Calculated properties

Mo3Pt4Co (Cmm2) | HSE06 | volume 14.6 Å³ per atom
ZnAg2SnS4 (I222) | AM05 | volume 21.8 Å³ per atom